Simulation summary

D022 TiAl3 (112) surface; the study of adsorption in HSE06 (starting from r2SCAN's structures); DFT-HSE06 adsorption energy of atomic hydrogen -0.65 eV
orthorhombic LaIr5Si2 (103) surface (#71); the study of adsorption in HSE06 (starting from r2SCAN's structures); DFT-HSE06 adsorption energy of atomic hydrogen -0.94 eV; E_ads of CO (HSE06) -2.26 eV; HSE06 adsorption energy difference E_ads(H) − E_ads(CO) 1.32 eV
monoclinic TiV5C6 (131) surface (#12); the study of adsorption in HSE06 (starting from r2SCAN's structures); DFT-HSE06 adsorption energy of atomic hydrogen -0.03 eV; E_ads of OH (HSE06) -0.256 eV; HSE06 adsorption energy difference E_ads(H) − E_ads(OH) 0.23 eV
orthorhombic Ru3PdAl4 (001) surface (#47); the study of adsorption in HSE06 (starting from r2SCAN's structures); DFT-HSE06 adsorption energy of atomic hydrogen -0.91 eV; E_ads of CO (HSE06) -2.396 eV; HSE06 adsorption energy difference E_ads(H) − E_ads(CO) 1.49 eV
orthorhombic ordered Mg0.5Zn0.5O (120) surface (#33); the study of adsorption in HSE06 (starting from r2SCAN's structures) (remark: at this coverage); DFT-HSE06 adsorption energy of atomic hydrogen 0.512 eV
Sr3In2UO9 (P21/c), (001) surface; the study of adsorption in HSE06 (starting from r2SCAN's structures); DFT-HSE06 adsorption energy of atomic hydrogen -1.09 eV
rhombohedral RbLuSe2 (10-14) surface (#166); the study of adsorption in HSE06 (starting from r2SCAN+rVV10's structures); DFT-HSE06 adsorption energy of atomic hydrogen 1.73 eV
monoclinic ZrSe2S (001) surface (#11); the study of adsorption in HSE06 (starting from r2SCAN+rVV10's structures); DFT-HSE06 adsorption energy of atomic hydrogen 0.82 eV
orthorhombic SrZrO3 (001) surface (#62); the study of adsorption in HSE06 (starting from r2SCAN's structures); DFT-HSE06 adsorption energy of atomic hydrogen 0.85 eV
Nb5Pd (Cmmm), (010) surface; the study of adsorption in HSE06 (starting from r2SCAN's structures); DFT-HSE06 adsorption energy of atomic hydrogen -1.097 eV
trigonal SrGe2 (01-11) surface; the study of adsorption in HSE06 (starting from r2SCAN's structures); DFT-HSE06 adsorption energy of atomic hydrogen -0.34 eV; DFT-HSE06 adsorption energy of atomic sulfur -1.32 eV; ΔΔE_ads(H − S) from HSE06 hybrid DFT 0.98 eV
hexagonal Ca3GaN3 (0001) surface (#176); the study of adsorption in HSE06 (starting from r2SCAN's structures) (remark: at this coverage); DFT-HSE06 adsorption energy of atomic hydrogen -0.27 eV
β-MoB2 (10-14) surface (#166); the study of adsorption in HSE06 (starting from r2SCAN's structures); DFT-HSE06 adsorption energy of atomic hydrogen -0.992 eV
orthorhombic MgIn2GeN4 (210) surface (#31), slab: large; the study of adsorption in HSE06 (starting from r2SCAN's structures); DFT-HSE06 adsorption energy of atomic hydrogen -1.64 eV
Ti2GeC MAX phase (10-10) surface; the study of adsorption in HSE06 (starting from r2SCAN's structures); DFT-HSE06 adsorption energy of atomic hydrogen 0.049 eV
thiospinel CuZr2S4 (100) surface; the study of adsorption in HSE06 (starting from r2SCAN's structures) (remark: on one of two sides that nearly tie); DFT-HSE06 adsorption energy of atomic hydrogen 0.44 eV